Computed values

compound  space group  system  method  remark  average electron effective mass [m₀]
rhombohedral BaGa2P2O7  R32, No. 155  on the lattice of BaGa2B2O7  LAK  doubtful: a control may not isolate what it is meant to, or may not be quite as described  1.61
rhombohedral RbFeF6  R-3m, No. 166  -  LAK  doubtful  5.92
SrTaH7  P21/m  -  r2SCAN  doubtful  1.94
trigonal BaHfNb2O8  P-3m1, No. 164  -  PBEsol  -  0.96
orthorhombic CaSiOSe2  P212121, No. 19  -  r2SCAN  -  0.65
MgZrTe2  P63/mmc  at 1 GPa  PBEsol  doubtful: the gap is so narrow that the bands may be inverted  0.59
tetragonal Na2InH5  P4/mmm, No. 123  -  PBEsol  -  0.37
ilmenite CdSnO3  R-3  -  r²SCAN+D3(BJ)-ATM  -  0.21
monoclinic Hf4Se2TeS5  Cm, No. 8  -  rVV10  -  0.44
MgCdZn2S4  I-42m  +2.25% biaxial strain in the (001) plane, other dimensions held  HSE06  -  0.21
monoclinic Ge2PbCl7F  Cm, No. 8  on the lattice of Ge2SnCl7F  rev-vdW-DF2  -  0.96
tetragonal Rb2HCl  P4/mmm, No. 123  -  rVV10  -  0.54
triclinic C4H4I2  P-1, No. 2  -  LDA  -  1.83
triclinic C10H14O4Pt  P-1, No. 2  at 1.5 GPa  LDA  -  2.25
monoclinic SrN6  P21/m, No. 11  -  PBEsol+D3  -  2.51
triclinic Cu2ZnCdGa2S6  P1, No. 1  +2.4% biaxial strain in the (001) plane  LDA  -  0.11
baddeleyite (ZrO2)  -  +3% shear strain between [010] and [100]  LAK  doubtful: the k-points may have missed a band edge, or a crossing of bands  2.08
orthorhombic BeZnSeTe  Ima2, No. 46  -  r2SCAN  -  0.23
H4MnO2Cl2  C2/m  -1.5% uniaxial strain along [001]  mBJ  not the ground state; doubtful: the differences between the cells may be largely numerical noise or rounding  2.48
triclinic Ba4Si2N4Br2ICl  P1, No. 1  on the lattice of Ba4C2N4Br2ICl  r2SCAN  -  0.49
monoclinic C14H24Si2  C2/m, No. 12  at 0.5 GPa  r²SCAN+rVV10  doubtful  2.26
orthorhombic Ba3SSe2  Immm, No. 71  +4.5% shear strain between [001] and [100]  HSE06  doubtful  0.42
monoclinic Sr2PbB3P3O15  C2, No. 5  +2% uniaxial strain along [100]  PBEsol  doubtful  2.63
trigonal Tl2PuCl6  P-3m1, No. 164  -  HSE06  doubtful  4.15